DFT results

[DFT (PBEsol)] Pt2CuAl in Cmmm (remark: without LO-TO splitting): highest phonon wavenumber at q = 0 (without LO–TO splitting) = 280 cm-1
[PBEsol+DMFT] Ta2Pd in I4/mcm: largest lasting magnetic moment of any d shell in the paramagnetic regime = 0.000 Bohr magnetons, highest instantaneous on-site magnetic moment of the d electrons = 0.892 Bohr magnetons, quasiparticle mass enhancement 1/Z = 1.004
[DFT (PBEsol)] La4NAsSb2 in P2/m: B_0 = 72 GPa
[SG4] Co2PtNiAlSi in I212121, -0.5% biaxial strain in the (100) plane: theoretical band gap E_g = 0.00 eV
[DFT (r2SCAN)] ordered Mg0.25Hg0.75Se0.25Te0.75 in R3m, biaxially strained by -0.8% in the (0001) plane: lattice parameter along the a axis = 4.536 Å, c-axis lattice parameter = 44.79 Å, mass density = 6.792 g/cc, mean nearest-neighbour distance = 2.757 Å, shortest Hg–neighbor distance in the first coordination shell = 2.669 Å, longest Hg bond length in the first coordination shell = 2.848 Å
[PET-OMAD-S (machine-learned potential)] TiMo5Al2C4 in P3m1: Hill shear modulus = 107.3 GPa, Hill-averaged Young's modulus = 272.9 GPa, elastic constant C11 = 314.1 GPa, elastic constant C12 = 124.1 GPa, elastic constant C13 = 148.8 GPa, elastic constant C33 = 325.8 GPa
[r2SCAN+SOC] Sc2SnTe4 in Cmmm: theoretical band gap E_g = 0.00 eV
[DFT (LDA)] MoCuAl2 in P4/mmm: B_0 = 172 GPa
[optPBE-vdW] Hf2S in P63/mmc, +1.2% uniaxial strain along [11-20]: softest optical mode frequency at q = 0 (negative if unstable) = 75.20 cm-1
[PET-MAD-S 1.6+D3(BJ) (machine-learned potential)] BeZnTe2 in I-42d: B_0 = 53 GPa
[hybrid DFT (HSE06)] zinc-blende ZnS, [110]–[001] shear strain: +4.5%: theoretical band gap E_g = 3.15 eV; vs lab value: unstrained ZnS (sphalerite, F-43m): band gap = 3.6 eV
[PBEsol+DMFT] CoPt3 in C2/m, biaxially strained by +3.6% in the (001) plane: theoretical band gap E_g = 0.00 eV
[DD-r2SCANH] Ti2Ge3C5 in P3m1: theoretical minimum vertical band gap = 2.318 eV
[hybrid DFT (HSE06)] ordered MgS0.25Se0.75 in Pm-3m, at 9 GPa: theoretical band gap E_g = 3.01 eV
[PET-OMAD-S (machine-learned potential)] Sn3Pb3S2Se4 in C2: formation energy per atom = -0.49 eV/atom
[DFT (LDA)] Nb4Pt in I4/m: electronic DOS in a window of about ±0.4 eV centered on the Fermi energy = 0.891 states/eV per atom
[hybrid DFT (HSE06)] ordered Mg0.5Zn0.5SiSb1.5P0.5 in P1: theoretical band gap E_g = 1.26 eV
[DFT (r2SCAN)] ordered InP0.8Sb0.2 in Cm, uniaxial strain ∥ [100]: +3% (remark: without LO-TO splitting): highest phonon wavenumber at q = 0 (without LO–TO splitting) = 320 cm-1
[rVV10] SrPbCl2I2 in P-1: mass density = 4.740 g/cc, mean nearest-neighbour distance = 3.027 Å, lattice parameter along the a axis = 6.265 Å, lattice constant b = 9.137 Å, c-axis lattice parameter = 9.204 Å, avg. NN distance at the Sr site (5 neighbors) = 3.092 Å
[DFT (r2SCAN)] MgZn2Sb2 in P-3m1 (remark: without LO-TO splitting): highest phonon wavenumber at q = 0 (without LO–TO splitting) = 200 cm-1
[RPA@r2SCAN] AlNbO4 in I-4m2, started as Imm2: formation energy per atom = -2.95 eV/atom
[DFT (PBEsol)] SrHg3Ga in I4mm, uniaxial strain ∥ [100]: -0.75%: electronic DOS in a window of about ±0.2 eV centered on the Fermi energy = 0.421 states/eV per atom, strain-induced change in total energy = 0.166 meV/atom, uniaxial normal stress (compression negative) = -0.340 GPa
[DFT (PBEsol)] Hf2GeN4 in I-42d: static ε_r = 30.7
[hybrid DFT (HSE06)] titanium(III) sulfide (Ti2S3) in C2/m: theoretical band gap E_g = 0.00 eV